DFT results

crystal & space group & functional & volume [Å³/atom] \\
\hline
CoPd5Te4 & C2 & r2SCAN & 21.0 \\